First-principles data

Formula, Symmetry, System, Theory, "Nearest-neighbour S–Bi distance, charge state 0 [Å]", off-center displacement of S (charge state 0) [Å]
Bi3SbTe6, R-3m, "substitutional sulfur impurity at the tellurium site, ordered alloy, Wyckoff position 6c coordinated by 3 Bi atoms at 3.07 Å on average", hybrid DFT (HSE06), 2.74, 0.50